Co7Ni (Fm-3m) was studied in r2SCAN, where its ΔEf equals -0.02 eV/atom.
Within HSE06, CdNiO₂ (Pmmm, no. 47) is found to have a ΔEf of -1.09 eV/atom.
Within r2SCAN, C20H14MnO10 (P-1) (remark: doubtful: it includes the strain energy of another functional's geometry) is found to have a ΔEf of -0.55 eV/atom.
Within HSE06, Au2CdGeS4 (I-42m) is found to have a ΔEf of -0.25 eV/atom.